First-principles data

Q: What does r²SCAN+U give for orthoferrite SmFeO3 (Pnma)?
A: The CBM effective mass is 4.10 m_0.

Q: What does r²SCAN+rVV10 give for AgUI6 (P-31m)?
A: The CBM effective mass is 3.60 m_0.